When trigonal Sr3ZrAl2O9 [P-3m1, No. 164] is calculated with DFT (LDA), the computed Eg is 0.0 eV. We ran DFT-r2SCAN on delafossite PdCoO2 [R-3m, No. 166] (+0.75% uniaxial strain along [1-100]) and found that its a-axis lattice constant is 2.840 Å, its lattice constant c is 17.73 Å, its density ρ is 7.979 g/cm3, its avg. NN distance rNN is 1.919 Å, its shortest bond length from Pd to its first coordination sphere is 1.999 Å and its distance from palladium to the furthest atom in its first coordination sphere is 1.999 Å. Experimentally, unstrained PdCoO2 (delafossite, R-3m) has a = 2.83, c = 17.743 Å. We ran rVV10 on SnSc4Te7 [P-3m1] and found that its C33 is 48.46 GPa, its C44 is 13.52 GPa and its isotropic Poisson ratio (VRH) is 0.267. When scheelite-type LaAsO4 is calculated with DFT-HSE06, the computed Eg is 6.4 eV. We ran rVV10 on ReTiMoS6 [P3m1] (remark: doubtful) and found that its spin polarization around the Fermi energy is 26.71 %. When orthorhombic Zr2TiPt3GeSi2 [Imm2, No. 44] is calculated with DFT-PBEsol, the static dielectric constant is 22. We ran mBJ on rhombohedral InAlO3 [R3c, No. 161] and found that its electron effective mass is 0.37 m_0. When OsPdSb [F-43m] is calculated with r2SCAN-L, the electronic density of states near the Fermi level (within about 0.2 eV) is 0.552 states/eV per atom and the average electron speed at the Fermi level is 6.102 10⁵ m/s. When orthorhombic CaLaAuNi [Amm2, No. 38] is calculated with optB88-vdW (remark: doubtful: it includes the strain energy of another functional's geometry), the ΔEf is -0.5 eV atom⁻¹. We ran MACE-MPA-0 (machine-learned potential) on Au3SbSeTe3 [R3m] and found that its atomic volume is 27 Å³ per atom. We ran rVV10 on rhombohedral Sn2O3 [R-3, No. 148] (+2.4% biaxial strain in the (0001) plane) and found that its atomic volume is 18 Å³ per atom. When LaAuZnGa2 [I-4m2] (on the lattice of LaCuZnGa2) is calculated with DFT-r2SCAN, the phonon contribution to the basal-plane electrical resistivity at 300 K is 15.47 uOhm cm, the c-axis ρe-ph at 300 K is 12.29 uOhm cm, the λ is 0.387 and the 300 K electron mean free path is 9.937 nm.